Within BLYP, Mg3Pd4Al in I4/mmm is found to have a density of states N(E) averaged over approximately EF ± 0.2 eV of 0.371 states/eV per atom. Within r²SCAN+D3(BJ)-ATM, dizirconium carbide (Zr2C) in P-3m1 is found to have a ΔEf of -0.74 eV per atom. Ti2FeIr2CuGa2 in P-4m2 was studied in vdW-DF-cx, where its density of states N(E) averaged over approximately EF ± 0.2 eV equals 0.499 states/eV per atom, its spin polarisation of the electronic states near the Fermi level equals 23.19 % and its largest local spin magnetic moment μ_spin equals 1.115 μ_B. Within DFT (PBEsol), Au8AgSi2 in C2/m is found to have a ΔEf of 0.01 eV per atom. K2LaNb5O15 in P4/mbm was studied in CHGNet 0.3.0+D3(BJ) (machine-learned potential), where its mean atomic volume equals 13.9 Å³/atom. Sr2Ag2NiO2Se2 in I4/mmm was studied in MACE-MPA-0 (machine-learned potential), where its lowest ω_opt(Γ) (< 0 if imaginary) equals -101.7 1/cm. Within r²SCAN+D3(BJ), In2STe2 in P2/m is found to have a mass per unit volume of 6.075 g/cm^3, a mean NN distance of 2.732 Å, a lattice constant a of 7.075 Å, a unit cell dimension b of 4.109 Å, a length of lattice vector c of 9.929 Å and a β angle of the conventional unit cell of 101.7 °. Within vdW-DF, Hf2Ti2Cr3N7 in R3m is found to have a density of states N(E) averaged over approximately EF ± 0.4 eV of 0.308 states/eV per atom, a spin polarisation of the electronic states near the Fermi level of -32.76 % and a largest local spin magnetic moment μ_spin of 2.229 μ_B. In the lab, unstrained Hf3N4 (cubic Th3P4 type, I-43d) shows a band gap of 1.8 eV (nearly direct; spectroscopy combined with theory, soft X-ray spectroscopy). Within DD-r²SCANH+SOC, c-trihafnium tetranitride (+3% biaxial strain in the (110) plane, other dimensions held) is found to have a computed direct band gap of 1.953 eV. Experiment gives NaCl (Fm-3m) a band gap of 8.5 eV (rock-salt, approximate). Within r2SCAN meta-GGA, rock-salt NaCl in Fm-3m is found to have a computed E_gap of 6.08 eV. Mo2IrCo5 in Amm2 (+2.25% shear strain between [010] and [100]) was studied in PBEsol+DMFT, where its largest persistent d-electron local moment in the paramagnet equals 0.374 μ_B, its maximum equal-time d-shell moment equals 1.772 μ_B and its quasi-particle mass in units of the bare band mass equals 1.558. Within rev-vdW-DF2, C5H13N3O3 in P-1 (+2% biaxial strain in the (001) plane) (remark: doubtful) is found to have an effective mass of electrons of 6.45 m_e.